Within r²SCAN, Sn_Ge–V_Ge in diamond-cubic Ge (Fd-3m) (charge-state-specific ground-state geometry) is found to have an E(-/2-) - E_VBM of 0.19 eV, a rate of change with pressure of E_T − E_V for the (-1/-2) level of 5 meV/GPa and a d(E_C − E_T)/dp, -1/-2 level of 41 meV/GPa.
The point defect Li_Ga in luzonite Ga0.75Al0.25As (alloy with an ordered atomic arrangement) was studied in r2SCAN with HSE06 band edges (remark: may be too deep; only probably shallow), where its acceptor ionization energy (0/-) equals 0.04 eV and its E_CBM - E(0/-) equals 1.63 eV.
Within r2SCAN+rVV10 with HSE06 band edges, the point defect Mn_Mg in ordered Mg0.5Zn0.5Se (P-4m2) (alloy with an ordered atomic arrangement) (remark: less sure for a partly filled d or f shell; the host's gap may be too narrow; this method missed its lab check) is found to have an E(+/0) - E_VBM of 0.34 eV and a donor ionization energy (+/0) of 2.60 eV.
C_Si–C_Si in beta-Si3N4 (net spin moment: 0 μB for charge 0, 1 μB for charge -1, metastable defect configuration for charge -1) was studied in r²SCAN (remark: one charge is never the lowest (negative U); the pair isn't bound at some charges; this method missed its lab check), where its acceptor ionization energy (0/-) equals 3.13 eV and its E_CBM - E(0/-) equals 1.86 eV.
Co substitutional at the Hf site of freestanding single-layer 1T-HfSe2 was studied in r2SCAN+rVV10 with spin–orbit coupling (remark: depends on the cell's size; a carrier spreads over the cell; such values missed their lab check), where its acceptor ionization energy (0/-) equals 0.18 eV, its E_CBM - E(0/-) equals 0.60 eV and its ε(0/-1) − E_vac equals -5.53 eV.
Ga on Al's site next to a vacancy of O in θ-Al2O3 (C2/m) (in its lowest form at each charge) was studied in DD-r2SCAN (remark: its two charges lie on unlike sites or axes; not checked against measurements), where its E(-/2-) - E_VBM equals 8.05 eV, its rate of change with pressure of E_T − E_V for the (-1/-2) level equals 42 meV/GPa and its d(E_C − E_T)/dp, -1/-2 level equals 3 meV/GPa.
Si_Hf–Ti_Hf in o-HfO2 (Pca21) (charge-state-specific ground-state geometry) was studied in DD-r2SCAN (remark: not checked against measurements), where its acceptor ionization energy (0/-) equals 4.22 eV, its rate of change with pressure of E_T − E_V for the (0/-1) level equals 5 meV/GPa and its d(E_C − E_T)/dp, 0/-1 level equals 6 meV/GPa.
Within r²SCAN, an extra Ni atom in amorphous SiO2 of low density (mean over cells' lowest sites) (remark: not checked against measurements; the glass is a bond-switching model) is found to have an E(2+/+) - E_VBM of 1.31 eV, an E(+/0) - E_VBM of 3.86 eV and an acceptor ionization energy (0/-) of 4.97 eV.
In the lab, GaP (F-43m) shows a defect level below the conduction band of 0.5 eV (for Ti, acceptor). Within r²SCAN, Ti on Ga's site in zinc-blende GaP (F-43m) (net spin 1 μB at charge 0 and 2 μB at charge -1) (remark: this method missed its lab check) is found to have an acceptor ionization energy (0/-) of 1.27 eV and an E_CBM - E(0/-) of 0.58 eV.
OH2 on Se's site in free-standing monolayer 2H-WSe2 was studied in r2SCAN+rVV10 (remark: depends on the cell's size; the same atoms are lower as another defect; such values missed their lab check), where its acceptor ionization energy (0/-) equals 1.90 eV, its E_CBM - E(0/-) equals -0.19 eV and its ε(0/-1) − E_vac equals -3.45 eV.
Within HISS, the point defect Os_Al in wurtzite AlN (spin-polarized, total moment 2 μB at charge state +3 and 1 μB at charge state +2) (remark: this method missed its lab check) is found to have an E(3+/2+) - E_VBM of 0.76 eV and an E_CBM - E(3+/2+) of 5.85 eV.
Within r²SCAN, a single interstitial Ag atom in a-HfO2 (average of the lowest-energy sites of the cells) (remark: not checked against measurements; a learned potential made the glass; an electronic state is unsure) is found to have an E(+/-) - E_VBM of 3.20 eV.
The point defect Ti_Al in MgAl2O4 spinel was studied in r2SCAN with HSE06 band edges (remark: less sure for a partly filled d or f shell; the host's gap may be too narrow; this method missed its lab check), where its E(+/0) - E_VBM equals 4.34 eV, its donor ionization energy (+/0) equals 2.85 eV, its acceptor ionization energy (0/-) equals 6.25 eV and its E_CBM - E(0/-) equals 0.94 eV.
Within HSE06 + a hydrogenic model with r2SCAN's band mass, the point defect Er_Zn in cubic ZnSe (remark: the host's gap may be too narrow; this method missed its lab check; 4f levels left out) is found to have an E(+/0) - E_VBM of 2.40 eV and a donor ionization energy (+/0) of 0.02 eV.
The point defect Li_Ga in ordered Ga0.25Al0.75P (P-43m) (alloy with an ordered atomic arrangement) was studied in DD-RSH-CAM (remark: not converged with the cell's size), where its acceptor ionization energy (0/-) equals 0.59 eV, its E_CBM - E(0/-) equals 1.87 eV, its E(-/2-) - E_VBM equals 0.93 eV and its E_CBM - E(-/2-) equals 1.53 eV.
Sb on Hf's site in HfSiO4 (I41/amd) (net spin 0 μB at charge +1 and 1 μB at charge 0) was studied in DD-r2SCAN (remark: one charge is never the lowest (negative U)), where its E(+/0) - E_VBM equals 4.12 eV and its donor ionization energy (+/0) equals 4.47 eV.
Within G₀W₀@r2SCAN + r2SCAN relaxation energies, the point defect Se_O in tetragonal PbTiO3 (Wyckoff 1b site, 1-fold coordinated by Ti, mean neighbour distance 1.76 Å) (remark: an unsure finite-size correction; the host's gap is unsure; a doubtful quasiparticle; not converged with the cell's size; not checked against measurements) is found to have an E(6+/+) - E_VBM of 0.60 eV.
Within HSE06 + a hydrogenic model with r2SCAN's band mass, the point defect Ca_Bi in α-Bi2Se3 (remark: spin-orbit coupling matters here, and is left out; this method missed its lab check) is found to have an acceptor ionization energy (0/-) of 0.00 eV and an E_CBM - E(0/-) of 0.84 eV.
The point defect V_B in hexagonal BN (net spin moment: 1 μB for charge -2, 0 μB for charge -3, metastable defect configuration for charge -3) was studied in r²SCAN (remark: an unsure charge correction; this method missed its lab check), where its E(2-/3-) - E_VBM equals 4.56 eV and its E_CBM - E(2-/3-) equals 0.23 eV.
The point defect N_O in rutile GeO2 (P42/mnm) (net spin moment: 1 μB for charge +4, 0 μB for charge +3, metastable defect configuration for charge +3) was studied in HISS (remark: it has rearranged away from the named sites; the same atoms are lower as another defect; one charge is never the lowest (negative U); this method missed its lab check), where its E(4+/3+) - E_VBM equals 1.27 eV and its E_CBM - E(4+/3+) equals 3.77 eV.
Hf_Ga–V_Ga in β-Ga2O3 (charge-state-specific ground-state geometry) was studied in r²SCAN (remark: its two charges lie on unlike sites or axes; not checked against measurements), where its E(0/2-) - E_VBM equals 1.01 eV, its rate of change with pressure of E_T − E_V for the (0/-2) level equals 16 meV/GPa and its d(E_C − E_T)/dp, 0/-2 level equals 29 meV/GPa.
Ba on Mo's site in 3R-MoS2 (R3m) was studied in HSE06, where its acceptor ionization energy (0/-) equals 0.26 eV, its E_CBM - E(0/-) equals 1.03 eV, its E(-/2-) - E_VBM equals 0.91 eV and its E_CBM - E(-/2-) equals 0.39 eV.
The point defect Sn_S in ordered GeSe0.25S0.75 (P-1) (ordered alloy, Wyckoff position 2i, coordinated by 3 Ge at an average distance of 2.43 Å) was studied in HSE06 (remark: a charge may not be stable), where its acceptor ionization energy (0/-) equals 0.90 eV, its E_CBM - E(0/-) equals 0.74 eV, its E(-/2-) - E_VBM equals 0.92 eV and its E_CBM - E(-/2-) equals 0.72 eV.
The point defect Fe_i in ordered ZnSe0.25S0.75 (P-43m) (alloy with an ordered atomic arrangement) was studied in DD-RSH-CAM (remark: a lower state may be missing; less sure for a partly filled d or f shell; this method missed its lab check), where its E(2+/+) - E_VBM equals 2.45 eV and its E_CBM - E(2+/+) equals 1.25 eV.